Simulation summary

Calculations on Rh (space group Fm-3m) with PBE yield a K$_0$ of 252 GPa. Measurements on it find a bulk modulus of 274.68 GPa.

Calculations on trigonal LuYO$_3$ (space group P3m1) with PBEsol yield a K$_0$ of 159 GPa.